Task: estimate the hybrid DFT (HSE06) result for trigonal Ti3TaIn2 (space group P-3m1).
Answer: lowest Γ-point phonon frequency excluding acoustic modes (imaginary reported as negative) 89.04 cm⁻¹

Q: What does DFT (r2SCAN) give for rhombohedral GaAlB2N4 (space group R3m) (at p = 9 GPa)?
A: The lattice parameter along the a axis is 2.832 Å, the c is 28.07 Å, the crystallographic density Dx is 4.455 g cm⁻³, the average nearest-neighbor distance is 1.649 Å, the shortest N nearest-neighbour distance is 1.502 Å and the distance from nitrogen to the furthest atom in its first coordination sphere is 1.913 Å.